With DFT-LDA, we obtain for Bi on the Te site (next to 1 V and 2 Zr) in VZr3Te8 (R-3m) (sublattice concentration 1/16) a density of states within about 0.4 eV of the Fermi level of 0.568 states/eV per atom, a spin polarisation near the Fermi level of 30.08 %, a net spin moment of the cell of 2.512 μB and a largest spin moment on one atom of 1.759 μB. Calculations on the (010) face of Sc6AsS5 (C2/m) (11.0 Å thin film) with SevenNet-0 (machine-learned potential) yield a surface energy of 0.87 J/m². Calculations on Cu substituting for Mn in MgMnC2O6 (R-3) (1 in 4) with HSE06 hybrid DFT (remark: doubtful) yield a calculated widest gap near the Fermi level of 3.136 eV, a calculated gap between filled and empty levels of 2.207 eV, a net spin moment of the cell of 14 μB and a largest spin moment on one atom of 4.617 μB. With r2SCAN meta-GGA, we obtain for ZrAg3KS4 (P-43m) a mean electron effective mass of 0.34 electron masses.